Calculated properties

According to PET-OMAD-S (machine-learned potential), Sc5N4 (#166) (remark: doubtful: it includes the strain energy of another functional's geometry) has a formation energy of -1.88 eV per atom.
At the PBEsol level, Ca2PtAu5Al4 (#65) shows a Voigt–Reuss–Hill shear modulus of 44.64 GPa, a Young's modulus (Voigt–Reuss–Hill average) of 118.1 GPa, a maximum zone-centre vibrational frequency of the computational cell of 358.4 1/cm, a Poisson's ratio (Voigt–Reuss–Hill average) of 0.323, a speed of sound (longitudinal, polycrystalline) of 4.120 km/s and a shear sound speed (polycrystalline) of 2.106 km/s.
At the HSE06 level, Sr4SbPBr2 (#119) (1 GPa) shows a calculated E_g (direct) of 1.822 eV.
According to r2SCAN, B2Al2P3Sb (#160) has a density of electronic states g(E) within roughly 0.2 eV on either side of the Fermi level of 0.214 states/eV per atom.
According to SOGGA, La2Ir (#164) has a density of electronic states g(E) within roughly 0.2 eV on either side of the Fermi level of 0.757 states/eV per atom, an average electron speed at the Fermi level of 4.207 10⁵ m/s, a direction-averaged Drude plasma frequency of 3.446 eV, an intraband plasma frequency ω_p (E ∥ ab) of 3.481 eV, a free-carrier plasma energy in the c direction of 3.376 eV and a ρ_0λ averaged over transport directions of 21.06 10⁻¹⁶ Ω m².
According to r2SCAN, NaInTiF6 (P312) has a softest optical mode frequency at q = 0 (negative if unstable) of 43.87 1/cm, an average ε_∞ of 2.648 and a directionally averaged long-wavelength refractive index of 1.627.
At the HSE06 level, CsRb2NaF4 (#44) (remark: without LO-TO splitting) shows a highest Γ-point phonon frequency of 305 1/cm.
According to HSE06+D3(BJ), As4Te3 (#166) (1.5 GPa) has a density of electronic states g(E) within roughly 0.2 eV on either side of the Fermi level of 0.081 states/eV per atom.
At the LDA level, CdHg2SeTe2 (P3m1) shows a C44 of 12.41 GPa, a Poisson's ratio (Voigt–Reuss–Hill average) of 0.364, a speed of sound (longitudinal, polycrystalline) of 3.031 km/s, a shear sound speed (polycrystalline) of 1.400 km/s and a Debye temperature from elastic constants of 148.1 K.
According to PBEsol, AgTeO (P1) (-1% biaxial strain in the (001) plane) has a longest center-to-vertex distance in the O coordination polyhedron of 1.913 Å and an ε_⊥ (normal to the (001) plane) of 1.339 %.
At the GAM level, sodium cyanamide (#12) shows a static relative permittivity of 6.7.
At the SevenNet-0 (machine-learned potential) level, Fe2Ni2Al (#166) shows a softest optical mode frequency at q = 0 (negative if unstable) of 159.1 1/cm.